Calculated properties

rVV10 run on SnCd3At8 in Pm, No. 6 finished: bulk modulus = 20 GPa
r2SCAN+D3(BJ) run on arsenic in P-3m1, No. 164, neutral N in an interstitial position, 36-atom cell, from the pure elements finished: formation energy = 2.09 eV
r2SCAN run on ZrHfN2 in P-6m2, No. 187, (11-20) facet, 4.7 Å film finished: surface energy = 2.64 J/m2
HISS run on Eu2SO6 in C2/c, No. 15, neutral missing O atom (site 3 of 3), 36-atom cell finished: net spin moment of the cell = 50 μB, largest spin moment on one atom = 6.370 μB
HSE06 run on Au2InSn3 in P-6m2, Hg substituting for Au (next to 1 Au, 1 In and 6 Sn), 1 in 12 (remark: doubtful: it includes the strain energy of another functional's geometry) finished: substitution energy = 0.59 eV
r2SCAN+SOC run on alpha-niobium subcarbide in Pnma, No. 62, Ta-on-Nb substitution (site 2 of 2), 1 in 16 (remark: doubtful: it includes the strain energy of another functional's geometry) finished: substitution energy = -0.11 eV
OFR2 run on La2YLuO6 in R3 finished: hole mass (harmonic mean over directions) = 1.610 m_e, energy of mixing from LaLuO3 and LaYO3 in the R-3 structure = 0.264 meV/atom
HSE06 run on RhRb3Cl2F4 in C2/m, No. 12 finished: formation energy = -2.21 eV/atom
PBEsol run on AlPt3Y2Si4 in P-4m2, No. 115 (remark: doubtful) finished: density of states within about 0.4 eV of the Fermi level = 0.272 states/eV per atom
HSE06 run on Al2GaIn3N6 in R3, No. 146, neutral Al on the In site, 24-atom cell finished: mean outward shift of the defect site's first shell of neighbours = -0.197 Å, largest shift of a host atom = 0.212 Å
LDA run on AuCuAl in Ama2, neutral Cu vacancy, 36-atom cell finished: density of states within about 0.4 eV of the Fermi level = 0.266 states/eV per atom
N12 run on CsRbLa2O4 in P-6m2 finished: calculated smallest direct gap = 3.296 eV